DFT results

[r²SCAN+rVV10] monoclinic Np2PaNa3Te6 in C2/m: DOS at EF with SOC = 0.49 per eV per atom
[DFT (r2SCAN)] hexagonal Cu6ZrHf2 in P6/mmm: DOS at EF with SOC = 0.41 per eV per atom, atomization energy per atom with SOC = 4.70 eV atom⁻¹
[DFT (r2SCAN)] Mg2Au4Sn in C2/m: DOS at EF with SOC = 0.27 per eV per atom
[DFT (r2SCAN)] rhombohedral Zn2Pt7Ca3 in R-3m: DOS at EF with SOC = 0.55 per eV per atom, atomization energy per atom with SOC = 4.65 eV atom⁻¹